Within r2SCAN+rVV10, the etch step *GeF2 + HF(g) → *GeF2-F + H (on 1 O) (HF splitting its H-F bond) on fluorinated rutile GeO2(110), with 5.6 terminal F and 5.6 bridging F per nm² (at a site with one Ge that starts bonded to O at 1.84, O at 1.84, O at 1.86, O at 1.86, F at 1.92 and F at 1.92 Å, 1.07 nm² cell) (remark: other bonds change too; sensitive to the slab's thickness; charges from the smooth valence density) is found to have a Bader charge on the reacting Ge in the TS of 2.57 e, a Bader charge on the reacting O in the TS of -1.29 e, a Bader charge on the reacting F in the TS of -0.66 e and a Bader charge on the reacting H in the TS of 0.70 e. Within r2SCAN+rVV10, the etch step (*N)2(*NH)GeF + HF(g) → (*N)2GeF2···*NH2 (HF adding across the Ge-N back bond (to *NH); Ge in place of the reacting Si atom) on β-Si3N4(0001) with 6.0 NH2 and 6.0 NH per nm² (1.50 nm² cell) (remark: charges from the smooth valence density) is found to have a Bader charge on the reacting Ge in the TS of 2.29 e, a Bader charge on the reacting N in the TS of -1.71 e, a Bader charge on the reacting F in the TS of -0.81 e and a Bader charge on the reacting H in the TS of 0.58 e.